First-principles data

According to DFT-HSE06, a regular C-C bond with added H and OH near the interface of SiO2 on the polar faces of 4H-SiC (model 4) (1.1 Å into the 4H-SiC from interface 1, the Si face, (0001), of 4H-SiC against SiO2) (remark: one site in one model; the passivant doesn't stay bonded at the defect; the defect moves or rebonds away from this site; its depth differs with its charge; this method missed its lab check) has an isotropic C-13 hyperfine parameter of the atom with the largest spin population, charge -1 of 97.8 MHz. At the RPBE on r2SCAN+rVV10 geometries level, one Sr atom on free-standing monolayer h-BN with a 21.8° tilt boundary of pentagons and heptagons, with N-N bonds (remark: the same calculation in r2SCAN+rVV10 missed its lab check) shows a binding energy at the most stable site, relative to the free atom (positive = bound) of 1.57 eV, an energy at the top of the pass-through barrier, relative to the atom far from the sheet of 3.54 eV, an energy of the most strongly bound site measured from the adatom state on the pristine sheet of -1.70 eV and an energy at the top of the pass-through path measured from the adatom state on the pristine monolayer of 3.41 eV.